Computed values

compound, symmetry, method, result
rhombohedral Na₃Cr₃SnS₈ (sodium chromium tin sulfide), "R3̄m, No. 166", r2SCAN, electron eff. mass (ab plane) 0.39 m_0; electron m* (∥ c) 1.8 m_0
orthorhombic GdAlO₃ (gadolinium aluminum oxide), "Imma, No. 74", r2SCAN, electron mass parallel to the b-axis 16 m_0